Computed values

Crystal & Symmetry & Case & Functional & Remark & Result & experimental value \\
\hline
CaBAs & C2/m, #12 & biaxial ε_∥ = -3.6%, (001) plane & PBEsol & - & DOS near E_F (about ±0.2 eV) 0.700 states/eV per atom; strain-induced change in total energy 14.96 meV/atom; ⟨σ_∥⟩ (tension positive) -2.948 GPa & - \\
Fe2PtNi & P2/m, #10 & biaxial ε_∥ = +0.75%, (001) plane & RPBE & - & DOS near E_F (about ±0.2 eV) 0.926 states/eV per atom; mean Fermi velocity ⟨v_F⟩ 3.061 10⁵ m/s; near-E_F spin polarization -64.15 %; maximum spin magnetic moment on a single atom 2.887 μ_B & - \\
Ti4Co5Ni & P4/mmm & -0.5% biaxial strain in the (110) plane & PBEsol & doubtful & DOS near E_F (about ±0.2 eV) 1.125 states/eV per atom; maximum spin magnetic moment on a single atom 0.377 μ_B & - \\
Ru2Rh & Cmcm & - & r2SCAN & - & DOS near E_F (about ±0.2 eV) 0.815 states/eV per atom & - \\
Ti4NbN5 & R-3m & - & PBE & - & DOS near E_F (about ±0.2 eV) 0.411 states/eV per atom & - \\
PtPdGeSi & Pm, #6 & - & PBE & - & DOS near E_F (about ±0.2 eV) 0.246 states/eV per atom & - \\
Si5C2Ge3 & I-4m2, #119 & - & r2SCAN & - & DOS near E_F (about ±0.2 eV) 0.062 states/eV per atom & - \\
ZrCrN2 & P-6m2, #187 & - & MS2 & not the ground state & DOS near E_F (about ±0.2 eV) 0.375 states/eV per atom; mean Fermi velocity ⟨v_F⟩ 4.893 10⁵ m/s; near-E_F spin polarization 13.61 %; maximum spin magnetic moment on a single atom 2.874 μ_B & - \\
WRuC & R3m, #160 & - & optB88-vdW & - & DOS near E_F (about ±0.2 eV) 0.656 states/eV per atom; mean Fermi velocity ⟨v_F⟩ 3.307 10⁵ m/s & - \\
LaPd2Si2 & I4/mmm, #139 & with the lattice vectors of LaMn2Si2 & r2SCAN & - & DOS near E_F (about ±0.2 eV) 0.662 states/eV per atom & - \\
Fe7Ru & Im-3m & - & PBEsol & - & DOS near E_F (about ±0.2 eV) 1.030 states/eV per atom; near-E_F spin polarization 42.30 %; maximum spin magnetic moment on a single atom 2.333 μ_B & - \\
bcc Fe & - & - & WC+SOC & - & DOS near E_F (about ±0.2 eV) 0.970 states/eV per atom; mean Fermi velocity ⟨v_F⟩ 3.849 10⁵ m/s; maximum spin magnetic moment on a single atom 2.205 μ_B & ordered moment = 2.18 μB (for Fe, net of 3d and 4s parts, neutron diffraction) \\
W2ReMoO8 & - & sheet, -0.75% biaxial strain in its plane & LDA & - & DOS near E_F (about ±0.2 eV) 0.391 states/eV per atom & - \\
Ca2YCP & P4/mmm & - & r2SCAN+rVV10 & - & DOS near E_F (about ±0.2 eV) 0.119 states/eV per atom & - \\
Ti2CSi & R-3m & - & r2SCAN & - & DOS near E_F (about ±0.2 eV) 0.450 states/eV per atom; mean Fermi velocity ⟨v_F⟩ 4.337 10⁵ m/s & - \\
WTiO4 & Cmmm, #65 & - & PBEsol & - & DOS near E_F (about ±0.2 eV) 0.584 states/eV per atom; isotropic shear modulus μ (Hill approximation) 112.7 GPa; Hill-averaged Young's modulus 294.9 GPa & - \\
MgPd3 & Cmmm, #65 & - & vdW-DF-C09 & doubtful: the average over energy may be far from the value at the Fermi level itself, and can even change the other way & DOS near E_F (about ±0.2 eV) 0.645 states/eV per atom; mean Fermi velocity ⟨v_F⟩ 4.363 10⁵ m/s & - \\
NiAsS3 & C2/m, #12 & - & rev-vdW-DF2 & - & DOS near E_F (about ±0.2 eV) 0.540 states/eV per atom & - \\
NaRhO2 & R-3m, #166 & - & PBEsol & doubtful & DOS near E_F (about ±0.2 eV) 0.228 states/eV per atom & - \\
HfZrTaSe6 & - & sheet, +1.5% biaxial strain in its plane & LDA & - & DOS near E_F (about ±0.2 eV) 0.343 states/eV per atom & - \\
NiAl2 & Immm, #71 & +2.4% shear, axes [010] and [001] & LAK & - & DOS near E_F (about ±0.2 eV) 0.265 states/eV per atom; mean Fermi velocity ⟨v_F⟩ 7.490 10⁵ m/s & - \\
ScAgO3 & Pm-3m, #221 & with the lattice vectors of LaAgO3 & PBEsol & doubtful & DOS near E_F (about ±0.2 eV) 0.258 states/eV per atom & - \\
Pt3SeS5 & P3m1, #156 & biaxial ε_∥ = +1.5%, (0001) plane & rev-vdW-DF2 & doubtful & DOS near E_F (about ±0.2 eV) 0.087 states/eV per atom & - \\
In2SbBi & P4mm, #99 & +2.25% strain applied along the [100] axis & PBE+D3(BJ) & - & DOS near E_F (about ±0.2 eV) 0.297 states/eV per atom; mean Fermi velocity ⟨v_F⟩ 6.338 10⁵ m/s; strain-induced change in total energy 2.328 meV/atom; uniaxial tensile stress (negative in compression) 1.056 GPa & - \\
CrTaTe4 & P2/m, #10 & - & LDA & - & DOS near E_F (about ±0.2 eV) 0.456 states/eV per atom; near-E_F spin polarization -2.30 %; maximum spin magnetic moment on a single atom 2.433 μ_B & - \\
Ru2Ni2CuAl5 & P2/m & - & PBE & - & DOS near E_F (about ±0.2 eV) 0.350 states/eV per atom & - \\
cubic Laves phase ZrZn2 & - & - & rev-vdW-DF2 & - & DOS near E_F (about ±0.2 eV) 1.270 states/eV per atom & - \\
B2 MgAu & Pm-3m & at 5 GPa & PBEsol & - & DOS near E_F (about ±0.2 eV) 0.272 states/eV per atom; mean Fermi velocity ⟨v_F⟩ 13.54 10⁵ m/s; T_m 1727 K & MgAu (Pm-3m) at ambient pressure: melting point = 1150 °C, or 1423 K (thermal analysis) \\
ThNi2 & Fd-3m, #227 & - & r2SCAN+rVV10 & - & DOS near E_F (about ±0.2 eV) 0.982 states/eV per atom & - \\
PtPd2NiGe2 & P-4m2, #115 & - & WC & - & DOS near E_F (about ±0.2 eV) 0.179 states/eV per atom & - \\
AuCu3Sn4 & C2/m, #12 & - & rev-vdW-DF2 & - & DOS near E_F (about ±0.2 eV) 0.315 states/eV per atom & - \\
Ni2ZnGe & Fm-3m, #225 & - & PBE & - & DOS near E_F (about ±0.2 eV) 0.529 states/eV per atom; mean Fermi velocity ⟨v_F⟩ 5.827 10⁵ m/s & - \\